Simulation summary

With r²SCAN+rVV10, we obtain for rhombohedral NpIn2CsBr6 (R3, rhombohedral) a calculated least direct gap of 1.92 eV and a calculated band gap with spin-orbit coupling of 1.86 eV.
With hybrid DFT (HSE06), we obtain for rhombohedral W2NiLa2Ba2O12 (R-3m, rhombohedral) a calculated least direct gap of 4.10 eV and a calculated band gap with spin-orbit coupling of 4.04 eV.
Calculations on cubic GaCoVLi (F-43m, cubic) with hybrid DFT (HSE06) yield a calculated least direct gap of 1.35 eV and a calculated band gap with spin-orbit coupling of 1.33 eV.
Calculations on monoclinic MnAgAs2O7 (C2, monoclinic) with hybrid DFT (HSE06) yield a calculated least direct gap of 1.88 eV.